Computed values

crystal & symmetry & system & theory & remark & result \\
\hline
Hg₂Cd₃MgTe₆ & P3m1, trigonal & - & r²SCAN & - & electron band mass 0.06 m_0 \\
Cs2SiH6 & Fm-3m & - & AM05 & - & lowest Γ-point phonon frequency excluding acoustic modes (imaginary reported as negative) 64.86 cm^-1 \\
Zr₂HfSc & P4/mmm, tetragonal & - & PET-OMat-S (machine-learned potential) & - & C44 42.83 GPa; Voigt-Reuss-Hill Poisson ratio ν_VRH 0.311; polycrystalline longitudinal sound velocity 4.080 km s⁻¹; isotropic aggregate V_S 2.137 km s⁻¹; elastic Debye temperature θ_D 250.0 K \\
AgNaC₂ & P4/mmm, tetragonal & - & r²SCAN & - & theoretical direct gap E_g,dir 1.899 eV \\
Al₃InAs₄ & P4̄3m, cubic & uniaxially strained by -1.6% along [001] & DD-r2SCANH & - & theoretical energy gap 2.15 eV \\
ZnMg₅Se₆ & Cm, monoclinic & - & GGA-PBEsol & - & average volume per atom 25.5 A^3/atom \\
Ga5PAs2Sb2 & Imm2 & - & PET-OMat-S (machine-learned potential) & without LO-TO splitting & highest optical phonon frequency at Γ 329 cm^-1 \\
GaW₂C & P6₃/mmc, hexagonal & at p = 1.5 GPa & MS-PBEl & - & average volume per atom 13.1 A^3/atom \\
SiSbTe₃ & R3̄, rhombohedral & - & optB86b-vdW & - & average volume per atom 32.1 A^3/atom \\
Ba2Sc2O5 & C2/m & - & SevenNet-l3i5 (machine-learned potential) & - & average volume per atom 17.2 A^3/atom \\
GaIn₂YN₄ & P4̄2m, tetragonal & - & GGA-PBEsol & - & lowest Γ-point phonon frequency excluding acoustic modes (imaginary reported as negative) 117.2 cm^-1 \\
MoAu2Ag & P4/mmm & - & MS-B86bl & - & near-Fermi-level density of states (DOS, window half-width ≈ 0.2 eV) 0.612 states/eV per atom; average v_F 4.871 10⁵ m/s \\